According to PET-MAD-S 1.6 (machine-learned potential), Mg4La2AuAg (space group Amm2) (biaxially strained by +3.6% in the (010) plane) has a volume of 25.3 Å³/atom.